Within r2SCAN meta-GGA, Y2Ge3Si2 (space group C2/m) is found to have a density of states within about 0.2 eV of the Fermi level of 0.238 states/eV per atom, a shear modulus (Hill average) of 37.35 GPa, a Young's modulus (Hill average) of 95.12 GPa, a Poisson's ratio (Hill average) of 0.273, a longitudinal speed of sound in a polycrystal of 4.749 km/s and a transverse speed of sound in a polycrystal of 2.653 km/s.

Cs2NiCl5 (space group P4/mmm) was studied in HSE06 hybrid DFT, where its net moment equals 0.0 μB per atom.

Within HSE06 hybrid DFT, Sc4ZrFe5 (space group P4/mmm) (at 2 GPa) is found to have a density of states within about 0.2 eV of the Fermi level of 0.537 states/eV per atom, a spin polarisation near the Fermi level of -19.70 % and a largest spin moment on one atom of 2.535 μB.

Ti5Au7 (space group C2/m) was studied in DFT (PBEsol), where its volume equals 16 Å³ per atom.

Within TM, MgFeO2 (space group P4/mmm) (remark: doubtful: it includes the strain energy of another functional's geometry) is found to have an energy of formation of -1.9 eV per atom.

C2N2Te3 (space group Pnma) was studied in DFT (PBEsol), where its calculated smallest direct gap equals 1.394 eV.

Within r2SCAN meta-GGA, Ti2NbNi3Cu3Al3 (space group Imm2) (at 10 GPa) is found to have a lattice constant a of 4.117 Å, a lattice constant b of 12.36 Å, a lattice constant c of 5.864 Å, a density of 7.083 g/cm³, a mean distance to the nearest neighbour of 2.495 Å and a shortest distance from Ti to its first shell of neighbours of 2.494 Å.

NbW2AlC2 (space group P63/mmc) was studied in SevenNet-l3i5 (machine-learned potential), where its energy of formation equals -0.1 eV per atom.

Within DFT (PBEsol), a sheet of CoI2 is found to have a density of states within about 0.2 eV of the Fermi level of 0.838 states/eV per atom, a spin polarisation near the Fermi level of 99.35 % and a largest spin moment on one atom of 0.867 μB.

wurtzite CdS (space group P63mc) (+2% biaxial strain in the (10-10) plane) was studied in Stillinger-Weber (force field), where its energy relative to the unstrained cell equals 8.014 meV/atom and its mean in-plane stress, positive in tension equals 2.522 GPa.

Within BEEF-vdW, MgNi6As4 (space group P-6m2) is found to have an energy of formation of -0.3 eV per atom.

Within MACE-MPA-0 (machine-learned potential), ZrO2 (space group P3121) is found to have an energy of formation of -3.2 eV per atom. Experimentally, ZrO2 (phase not stated) has a formation enthalpy of -1097 kJ/mol (298 K).